First-principles data

r2SCAN meta-GGA gives CsKSn2 in C2/c a formation energy of -0.38 eV per atom.
r2SCAN+D3 gives C5H8O4Se3 in P1, No. 1 a volume of 12.7 Å³ per atom.
DFT (PBE) gives Cr2 O6 Re1 in P4_2/mnm, No. 136 a magnetic moment of 0.11 μB per atom.
DFT (PBE) predicts that B1 Ba3 O3 Sb1 in P6_3/mmc, No. 194 has a formation energy of -2.29 eV per atom.